Computed values

| crystal | symmetry | theory | net magnetic moment μ [μ_B/atom] |
|---|---|---|---|
| NaAgGa2O4 | P-3m1, trigonal | r2SCANh | 0.00 |